First-principles data

AgPtMnGe in F-43m by PW91 -> magnetic moment 1.02 μB/atom
Ni3ZnO4 in R-3m, -2% (0001) biaxial strain by vdW-DF -> magnetic moment 0.00 μB/atom
Ni3MnGeO7 in P63 by DFT-r2SCAN -> magnetic moment 0.00 μB/atom
CoFeMn2 in P4/mmm, uniaxial strain ∥ [001]: +2% by revPBE -> magnetic moment 1.78 μB/atom
O3-NaVS2 in R-3m by DFT-PBE (remark: not the ground state) -> magnetic moment 0.50 μB/atom
FeY2Si2 in C2/m by DFT-PBE -> magnetic moment 0.00 μB/atom
VBr2 in P-3m1 by LDA (VWN) (remark: not the ground state) -> magnetic moment 1.00 μB/atom
KNaNiF4 in I4mm, +1% uniaxial strain along [110] by DFT-PBEsol -> magnetic moment 0.29 μB/atom
gadolinium copper oxide in I4/mmm by DFT-PBEsol -> magnetic moment 1.99 μB/atom
kagome Sn6Mn6Lu in P6/mmm, AFM, alternating (10-11) planes by DFT-PBE -> magnetic moment 0.00 μB/atom
MnFePtNi5 in P4/mmm, -1.5% biaxial strain in the (100) plane by DFT-PBEsol -> magnetic moment 1.21 μB/atom
half-Heusler BiPtDy by LDA (VWN) -> magnetic moment 1.61 μB/atom